{"compound": "reaction N2* → 2 N* on Si-terminated TiSi(210) (axes b < c < a)", "method": "optB88-vdW//rev-vdW-DF2", "remark": "not checked against measurements", "reaction energy (each species adsorbed separately) [eV]": -1.78}